HCOOH on O-precovered Ru(101̄5) (8.9 O/nm²) (slab area 1.35 × 10⁻¹⁴ cm² per cell) was studied in rev-vdW-DF2 (remark: the search may have missed a lower arrangement of the layer), where its shortest adsorbate-to-substrate O–Ru bond distance equals 2.19 Å, its longest intra-adsorbate O-C bond length equals 1.30 Å, its length of the C–H bond in the adsorbed state equals 1.10 Å and its length of the O–H bond in the adsorbed state equals 1.02 Å.